Calculations on monoclinic PuIBr in C2/m with r2SCAN+rVV10 yield a band center ε_4p − EF of occupied Br states of -5.08 eV.
Calculations on monoclinic La4AsSeS2 in P2/m with r2SCAN+rVV10 yield a band center ε_4p − EF of occupied As states of -2.66 eV, an occupation n_4p per Se atom of 4.5, a band center ε_4p − EF of occupied Se states of -4.24 eV, an occupation n_3p per S atom of 4.5 and a band center ε_3p − EF of occupied S states of -4.65 eV.
Calculations on monoclinic Y4SnPSe2 in P2/m with r2SCAN+rVV10 yield a band center ε_3p − EF of occupied P states of -3.22 eV, an occupation n_4p per Se atom of 4.7 and a band center ε_4p − EF of occupied Se states of -4.69 eV.
Calculations on monoclinic Ag3Ge4Te8 in C2/m with r2SCAN+rVV10 yield a band center ε_5s − EF of occupied Te states of -11.26 eV, an occupation n_5p per Te atom of 4.3 and a band center ε_5p − EF of occupied Te states of -2.84 eV.
Calculations on orthorhombic Hf4C2Sb in Cmcm with r²SCAN yield a band center ε_5p − EF of occupied Sb states of -4.14 eV.
Calculations on trigonal AcPdSbH in P3m1 with r²SCAN yield a band center ε_5s − EF of occupied Sb states of -9.38 eV, an occupation n_5p per Sb atom of 3.6, a band center ε_5p − EF of occupied Sb states of -2.49 eV, an occupation n_1s per H atom of 1.0 and a band center ε_1s − EF of occupied H states of -5.01 eV.
With r²SCAN, we obtain for Cu5Sn2S7 in Cc a band center ε_3p − EF of occupied S states of -4.06 eV.
Calculations on monoclinic Hf2Nb4C3S3 in C2/c with r²SCAN yield a band center ε_3p − EF of occupied S states of -5.58 eV.
With r2SCAN+rVV10, we obtain for rhombohedral Sn7Te10 in R-3m a band center ε_5p − EF of occupied Te states of -2.77 eV.
With r2SCAN+rVV10, we obtain for monoclinic La5PTe5 in C2/m a band center ε_5s − EF of occupied Te states of -11.54 eV, an occupation n_5p per Te atom of 4.4 and a band center ε_5p − EF of occupied Te states of -3.21 eV.
Calculations on La4GeSbTe2 in P2/m with r2SCAN+rVV10 yield a band center ε_4p − EF of occupied Ge states of -1.33 eV, an occupation n_5s per Sb atom of 1.5, a band center ε_5s − EF of occupied Sb states of -9.17 eV, an occupation n_5p per Sb atom of 3.7, a band center ε_5p − EF of occupied Sb states of -2.29 eV and an occupation n_5s per Te atom of 1.6.
With r2SCAN+rVV10, we obtain for monoclinic In8Bi3 in C2/m a band center ε_6p − EF of occupied Bi states of -2.91 eV.